DFT results

tetragonal NbPt5Zn2 (I4/mmm), under biaxial strain of -3% in the (001) plane, other dimensions fixed by DFT (r2SCAN) => N(E) within ~0.2 eV of EF 0.355 states/eV per atom, E_strain 47.11 meV atom⁻¹, average of the two in-plane principal stresses (tension taken as positive) -18.14 GPa
rhombohedral ScHfP2 (R-3m) by DFT (PBEsol) => ΘD (elastic) 438.3 K
orthorhombic NiPd3 (Cmmm) by MS0 (remark: doubtful: the cell isn't fully relaxed) => net magnetic moment μ 0.54 μB per atom
orthorhombic Sr3NbN3 (Cmcm) by DFT (r2SCAN) => calculated direct gap Eg,dir 1.405 eV
orthorhombic MgLa3N (Pmmm), (010)-plane biaxial strain: -3% by r2SCAN+SOC => cell volume per atom 27.0 Å³ per atom
hexagonal Au2Pb3 (P63/mmc) by DFT (PBEsol) => cell volume per atom 26.3 Å³ per atom
tetragonal Mg6RuS6O2 (I4/mmm) by DFT (PBEsol) => calculated bandgap 0.17 eV
monoclinic In4N2PSb (Cm) by rev-vdW-DF2 => N(E) within ~0.2 eV of EF 0.222 states/eV per atom
orthorhombic KU2Te6 (Immm) by MACE-MPA-0 (machine-learned potential) => incompressibility 29 GPa
monoclinic C2N4O4Te3 (C2/c) by HSE06+D3(BJ) => calculated bandgap 1.12 eV
BaHfAs2O8 (C2/m) by LAK (remark: doubtful) => harmonic mean of the directional hole effective masses 3.703 m_e
rhombohedral TiNb3W3Al (R3), [11-20] axis strained uniaxially by -0.75% by PBEsol+DMFT => highest long-lived on-site d-electron moment in the paramagnetic (PM) phase 0.085 μ_B, instantaneous d-shell moment (maximum over sites) 1.728 μ_B, mass enhancement m*/m 1.061